First-principles data

4H-SiC, silicon interstitial, 4H polytype, charge +3, spin 1/2, about C3v symmetry, nucleus: C with 4 Si at 1.89 to 1.91 Å, 2.68 Å from the atom with the most spin, mean of 3 alike by PBEsol on HSE06 geometries (remark: this charge is never the stable one) -> isotropic ¹³C hyperfine coupling a 17.8 MHz, axial ¹³C hyperfine coupling b (A∥ = a + 2b) 3.65 MHz, net spin on the atom (in its Voronoi cell) 0.043 electrons